Simulation summary

## S at the Σ11 (113)[1-10] symmetric tilt grain boundary in fcc Ir, one solute atom per 0.86 nm²
r2SCAN results
remark: not checked against measurements
FS segregation energy with the solute in its most stable site on either fracture surface, substitutional site in bulk Ir as zero (negative = bound): -5.00 eV